With r²SCAN+rVV10, we obtain for the reaction Ru(dmpd)2 → Ru(dmpd)* + dmpd* (with further changes of bonds; Ru(dmpd)2 = bis(2,4-dimethylpentadienyl)ruthenium) on clean C54-TiSi2(001) (in-plane cell area 1.57 nm²) (remark: other bonds change too; the saddle may be that of another motion; the slab has a lower form) a smallest of the 5 scissile ruthenium–carbon bond distances at the transition state of 3.30 Å, a longest of the 5 scissile Ru–C bond lengths in the TS geometry of 4.86 Å and a lower bound on the imaginary frequency of the transition state of 45 cm^-1. Calculations on the reaction Ru(dmbd)(CO)3 → Ru(dmbd)(CO)2* + CO* (Ru(dmbd)(CO)3 = tricarbonyl(2,3-dimethylbutadiene)ruthenium) on bare (0001) face of cobalt (in-plane cell area 0.84 nm²) with r²SCAN+rVV10 yield a Ru–C separation at the saddle point for the bond that breaks of 2.33 Å and a lower bound on the imaginary frequency of the transition state of 43 cm^-1. With r²SCAN+rVV10, we obtain for the reaction Ru(chd)(CO)3 → RuC9H8O3* (in which its Ru-C bond parts; Ru(chd)(CO)3 = tricarbonyl(1,3-cyclohexadiene)ruthenium) on bare (111) face of platinum (in-plane cell area 1.07 nm²) (remark: its electronic state is in doubt; the saddle may be that of another motion) a Ru–C separation at the saddle point for the bond that breaks of 2.30 Å and a lower bound on the imaginary frequency of the transition state of 38 cm^-1. With r²SCAN+rVV10, we obtain for the reaction Ru(chd)(CO)3 → Ru(chd)(CO)2* + CO* (Ru(chd)(CO)3 = tricarbonyl(1,3-cyclohexadiene)ruthenium) on bare Ru(0001) (1.01 nm² cell) a Ru–C separation at the saddle point for the bond that breaks of 2.95 Å, a lower bound on the imaginary frequency of the transition state of 25 cm^-1 and a ZPE correction to ETS (reference: separated reactants) of -0.07 eV. Calculations on the reaction Ru(tmm)(CO)3 → Ru(tmm)(CO)2* + CO* (Ru(tmm)(CO)3 = tricarbonyl(trimethylenemethane)ruthenium) on bare (110) face of tungsten (in-plane cell area 1.13 nm²) with r²SCAN+rVV10 yield a Ru–C separation at the saddle point for the bond that breaks of 2.66 Å and a lower bound on the imaginary frequency of the transition state of 164 cm^-1. With r²SCAN+rVV10, we obtain for the reaction Ru(dmbd)(CO)3 → Ru(dmbd)(CO)2* + CO* (dissociative adsorption; dmbd = 2,3-dimethylbutadiene) on Ta(110) surface, no adsorbates or surface termination groups (in-plane supercell area 1.23 nm²) a transition-state interatomic distance of the Ru–C bond broken in the reaction of 2.18 Å and a lower bound on the imaginary frequency of the transition state of 113 cm^-1.